DFT results

Within PBEsol, the thallium gallium aluminum phosphide TlGa4AlP6 (P3m1, trigonal) (remark: without LO-TO splitting) is found to have a highest zone-center phonon frequency of 451 cm-1.
the magnesium mercury selenide MgHgSe2 (Cm, monoclinic) was studied in r²SCAN, where its formation energy equals -0.85 eV/atom.
the cadmium lead sulfide CdPb4S5 (Immm, orthorhombic) (same cell size and shape as MgPb4S5) was studied in HSE06, where its calculated band gap equals 0.92 eV.
EuHO (R-3m, rhombohedral) (ε_biax = -4.5% in the (0001) plane) was studied in HSE06, where its largest spin moment on one atom equals 5.929 μB.